Computed values

Compound  Space group  Case  Functional  Remark  Result
4H-silicon carbide  -  ($\mathrm{Ga_{Si}}$–$\mathrm{O_{C}}$) defect complex, 4H polytype, charge +1, on the Si site with 4 C at 1.89 to 1.90 Å and the C site with 4 Si at 1.88 to 1.90 Å, atom: Ga with 3 C at 1.94 Å and 1 O at 2.30 Å, part of the defect  r2SCAN meta-GGA  -  ground-state Bader charge of Ga 1.27 e
Ag substituted for one N atom 2.1 Å below the TiN(100) surface  -  -  BEEF-vdW on rescaled rev-vdW-DF2 geometries  the same calculation in rev-vdW-DF2 missed its lab check on pure metals  ΔE$_{sub}$ for Ag replacing N, bulk Ag and gas-phase NH$_{3}$ − 3/2 H$_{2}$ references 7.82 eV; E$_{segr}$ from a like site at 4.3 Å depth to this site (negative if exothermic) -0.13 eV
diamond(100)-(2×1), with one H on each dimer atom, after replacing 15.8 H per nm² by Br  -  1.01 nm² cell  r²SCAN+rVV10  a rebuilt layer, which a real surface needn't reach; this method missed its lab check on level shifts  valence band maximum of the slab's upper half relative to vacuum -5.46 eV; lowest empty level of the top half of the slab, measured from vacuum -4.04 eV
initially bare Ge(100), with buckled dimers (p(2×2)), after adsorbing 9.4 I per nm²  -  1.28 nm² cell  r²SCAN+rVV10  a rebuilt layer, which a real surface needn't reach; from a provisional projection  avg. ICOHP(Ge–Ge) of intact backbonds before modification (lifted surface Ge bound to 2 added I) -4.65 eV; mean ICOHP of unbroken backbonds to Ge after surface modification (lifted surface Ge bound to 2 of the added I atoms) -4.05 eV
reactant complex of the gas-phase abstraction Ni(EtCp)2 + CH3 → Ni(cyclo[C(CH2CH2)CHCHCHCH])(EtCp) + CH4  -  doublet  r²SCAN-D4//ωB97X-D3(BJ)  not checked against measurements  H(298 K) − ΣH(free reactants, 298 K) -70.2 kJ/mol
amorphous In-Ga-Zn-O (In:Ga:Zn = 5:1:3)  -  O atom (bonded to 3 In; 2.27 Å from the defect) at interstitial H (charge -1; as H on metal; nearest metals Zn at 1.7 Å, In at 1.9 Å, In at 2.7 Å, In at 3.3 Å and Ga at 3.3 Å)  LAK on r²SCAN geometries  such values missed their lab check; a learned potential made the glass; usually not the lowest form at this charge  C_Q (e²qQ/h) of ¹⁷O 5.23 MHz
Sn diffusion in the fcc Rh matrix, away from grain boundaries  -  -  DFT (PBEsol)  the same calculation in r2SCAN missed its lab check  activation energy for migration of the Sn–vacancy pair on Rh sites 2.06 eV
IGZO (InGaZnO$_{4}$)  P2/m  ($\mathrm{Li_{Zn}}$–$\mathrm{Li_{Zn}}$) defect complex, Ga and Zn ordered in rows, charge -1, spin 1/2, about Cs symmetry, nucleus: Ga with 4 O at 1.84 to 1.86 Å, 2.64 Å from the atom with the most spin  PBEsol on HSE06 geometries  the isotropic part lacks core polarization  isotropic hf interaction constant a of ⁶⁹Ga -27.2 MHz; anisotropic part (A∥ − a$_{iso}$)/2 of the ⁶⁹Ga hyperfine interaction -0.09 MHz
gaseous WO2Cl2  -  name: dichlorodioxotungsten  binary-encounter-Bethe (BEB) theory on Hartree-Fock orbitals with an ωB97M-V threshold  not checked against measurements  electron collisional ionisation rate coefficient in a Maxwellian plasma with kT_e = 2 eV 8e-17 m³/s; electron collisional ionisation rate coefficient in a Maxwellian plasma with kT_e = 3 eV 1e-15 m³/s; electron collisional ionisation rate coefficient in a Maxwellian plasma with kT_e = 5 eV 9.5e-15 m³/s
Mo(110) with half a monolayer of O adsorbed at three-fold hollows in a (2×1) pattern  -  surface Mo atom (bonded to 2 O and 10 Mo, and to Cl of the adsorbate; 1.1 Å below the adsorbate-free surface's top heavy atom) beside intact adsorbed HfCp2Cl2, coverage 0.89 per nm²  r²SCAN+rVV10  -  shortest Mo–O bond length 2.03 Å; largest bond length d(Mo–O) 2.12 Å; smallest bond length d(Mo–Mo) 2.60 Å; longest Mo–Mo bond length 3.28 Å; interatomic distance of the Mo-Cl bond (substrate to adsorbate) 2.72 Å
MgO  Fm-3m  Ti on Mg's site next to interstitial H, charge +1, C3v symmetry, local vibrational mode: the 2nd highest of 2, 2-fold degenerate  r2SCAN meta-GGA  -  mode kinetic energy fraction on the defect H 0.96
the reaction CH3C(CH3)CH3* → CH3C(CH2)CH3* + H* on Al-terminated NiAl(100)  -  -  harmonic transition-state theory on optB88-vdW//rev-vdW-DF2  the same calculation in rev-vdW-DF2 missed its lab check on barriers  log10 of the rate constant of the forward reaction in s⁻¹ at 200 °C 2.4; log10 of the rate constant of the forward reaction in s⁻¹ at 300 °C 4.1; log10 of the rate constant of the forward reaction in s⁻¹ at 400 °C 5.4; log10 of the reverse rate coefficient in s⁻¹ per surface site at 300 °C, for unit coverages of the reacting species -1.2